Computed values

[HSE06 ΔSCF on r2SCAN+rVV10 geometries] bare α-Al2O3(0001), surface Al atom (bonded to 3 O, and to N of the adsorbate; 0.4 Å above the adsorbate-free surface's top heavy atom) beside intact adsorbed SiMe3(NMe2), coverage 0.73 per nm² (remark: its lab check passed, but had no case like this): Al 2p3/2 binding energy shift relative to the substrate peak = -0.50 eV